compound & symmetry & theory & remark & m$_e$* [m0] \\
\hline
Al$_2$InB$_2$As$_5$ & #8 & DFT (LDA) & doubtful: the gap is so narrow that the bands may be inverted & 0.29 \\
Cd$_2$ZrO$_4$ & #55 & DFT (LDA) & - & 0.25 \\
SrInAlTe$_4$ & #125 & DFT (r2SCAN) & - & 0.24 \\
KInC$_2$O$_6$ & #148 & DFT-PBEsol & doubtful & 0.92 \\